When trigonal SrCd2As2 (P-3m1) is calculated with DFT-LDA, the computed smallest direct gap is 0.277 eV.
We ran MACE-MPA-0 (machine-learned potential) on tetragonal W3NP (I4/mcm) and found that its lowest optical phonon at the zone centre (negative if imaginary) is -51.30 cm⁻¹.
We ran mBEEF on orthorhombic NbMoB2 (Amm2) and found that its density of states within about 0.2 eV of the Fermi level is 0.375 states/eV per atom and its mean Fermi velocity is 5.687 10⁵ m/s.
When trigonal Fe3Co3Cu4 (P3m1) is calculated with HSE12s, the net moment is 1.50 μB per atom.
We ran SCAN on Mg2SiSe4 (P-3m1) (remark: doubtful: it includes the strain energy of another functional's geometry) and found that its energy of formation is -1.02 eV per atom.
We ran GGA-PBEsol on orthorhombic Zr4AlCN4 (Imm2) and found that its energy of formation is -1.53 eV per atom.
When spinel cobalt ferrite (Fd-3m) (6 GPa) is calculated with r²SCAN, the computed band gap is 0.34 eV.
We ran r²SCAN on tetragonal Na3NiO2 (P4_2/mnm) and found that its net moment is 0.17 μB per atom.
We ran SevenNet-0 (machine-learned potential) on Hf4Pt3Ag (Pm) and found that its lowest optical phonon at the zone centre (negative if imaginary) is 36.02 cm⁻¹.
When trigonal NaSrSbCl6 (P312) is calculated with MACE-MPA-0+D3(BJ) (machine-learned potential), the energy of formation is -1.82 eV per atom.
We ran DFT-LDA on C13H12N2O2 (P-1) (remark: doubtful) and found that its mean electron mass is 7.73 electron masses.
We ran SCAN on tetragonal MgSn5O6 (P4mm) (3 GPa) (remark: doubtful: the gap is so narrow that the bands may be crossed or inverted) and found that its computed band gap is 0.09 eV.